Simulation summary

1. N$_{2}$H$_{4}$* → NH$_{2}$NH* + H* on Mo(110) already carrying 6.2 × 10¹⁴ I adatoms/cm², 1.12 nm² cell: RPBE//rev-vdW-DF2 (remark: not checked against measurements) energy change of the surface reaction, each species adsorbed on its own -0.84 eV